Computed values

[r2SCAN+SOC] HfZr (space group P-6m2): density of states within about 0.2 eV of the Fermi level = 0.754 states/eV per atom, mean Fermi velocity = 3.586 10⁵ m/s